First-principles data

At the ωB97M-V/SMD//B3LYP-D4 level, the transition state in the aqueous cleavage of the Si-O bond of Si(CH2CH2CF3)(CH3)2-OSiH3 (a cluster model of a silylated oxide or low-k film) by HF with H3O⁺ (3 further explicit waters, etchant at 1 mol/L, its parts already together, direct path with no adduct; at this point: Si-F forms, Si-O breaks and 3 H transfers) shows a Si-O Wiberg bond order (bond to the leaving group) of 0.43, an intrinsic atomic orbital charge on the central Si of 1.52 e, an intrinsic atomic orbital charge on the leaving O of -0.85 e and a Si-F Wiberg bond order (forming bond) of 0.20.
At the LAK with a full core hole on r2SCAN geometries level, an O atom (neighbours In at 2.16 Å (which has 6 O), In at 2.17 Å (6 O), In at 2.19 Å (5 O), In at 2.20 Å (5 O); 2.98 Å from the defect) at an O vacancy (charge +2; the missing O was bonded to 2 In and 2 Zn; nearest metals In at 2.3 Å, In at 2.6 Å, Zn at 2.7 Å, Zn at 3.0 Å and Zn at 3.1 Å) in amorphous multicomponent oxide with In, Ga and Zn cations in a mole ratio of 2:1:3 (1 eV broadening, energy scale calibrated to ZnO's measured peak) (remark: such values missed their lab check; a learned potential made the glass) shows an onset of the O K-edge absorption (where the cross-section reaches 0.25 Mb) of 531.51 eV, a centroid of the O K-edge absorption (over 528 to 548 eV) of 538.11 eV, a peak energy of the O K-edge absorption (1st of 3 peaks) of 532.9 eV, a peak energy of the O K-edge absorption (2nd of 3 peaks) of 538.0 eV and a peak energy of the O K-edge absorption (3rd of 3 peaks) of 540.5 eV.
According to r2SCAN+rVV10, a C atom (bonded to 2 F and C) of intact adsorbed hexafluorobutadiene on clean monoclinic HfO2(001) surface (coverage 0.95 per nm²) (remark: the surface is metastable, as it has a lower form; at best metastable, as a reacted form is lower; a bond of the surface opens) has a bond length C-F of 1.30 Å, a bond length C-C of 1.33 Å and a height above the adsorbate-free surface's top heavy atom of 3.1 Å.
According to r2SCAN+rVV10, the reaction PH3(g) → PH2* + H* (dissociative adsorption) at the two atoms of one dimer (bare C and bare C) on otherwise H-saturated diamond(001)-2×1 slab (1.01 nm² cell) (remark: not checked against measurements) has an adsorption energy before reaction (negative if bound) of -0.23 eV and a reaction energy (from the separated reactants to the product) of -3.21 eV.
According to PBEsol ΔSCF on HSE06 geometries, an N atom (bonded to 1 Ge at 1.80 Å and 3 Ga at 2.00 to 2.08 Å; bonded to the added Ge; 1.5 Å into the GaN from the interface at the Ga face (0001) of GaN) at a Ga dangling bond (backed by three N) with Ge in place of the Ga (charge +2; 1.3 Å into the GaN from the interface at the Ga face (0001) of GaN) in a stack of Al2SiO5 on GaN(0001) (remark: atoms' shifts narrowly missed their lab check; one small model of the interface) has a core-level N 1s binding-energy shift (relative to the same atom without the defect) of 1.73 eV, an initial-state part of the N 1s shift (relative to the same atom without the defect) of 1.90 eV and a final-state (screening) part of the N 1s shift (relative to the same atom without the defect) of -0.17 eV.
At the r2SCAN level, vacancy-assisted Be migration in tantalum(IV) carbide in #225 (on C's site, paired with a vacancy of C) (remark: not checked against measurements; activation energies built on it missed their lab check) shows a migration barrier (in all three dimensions) of 2.87 eV and a top of the highest hop in which the guest moves (above the lowest guest-vacancy pair) of 2.87 eV.
At the ωB97X-D3(BJ) level, the transition state of the gas-phase abstraction Al(C2H5)3 + CF3 → Al(C2H4)(C2H5)2 + CHF3 (doublet path) shows a magnitude of the imaginary frequency of 1167 cm-1, a Al-F distance (additional bond between the two reactants) of 2.26 Å, a Al-F Mayer bond order (additional bond between the two reactants) of 0.17, a total Hirshfeld charge on the first reactant's atoms of -0.06 e and a net spin population on the first reactant's atoms of 0.47.
According to DD-RSH-CAM, interstitial Pt in orthorhombic Sb2Se3 in Pnma (remark: a lower state may be missing; spin-orbit coupling matters here, and is left out; less sure for a partly filled d or f shell; this method missed its lab check) has a transition level above valence band (+4/0) of 0.49 eV, a transition level below conduction band (+4/0) of 0.88 eV, a transition level above valence band (0/-2) of 1.00 eV and a transition level below conduction band (0/-2) of 0.37 eV.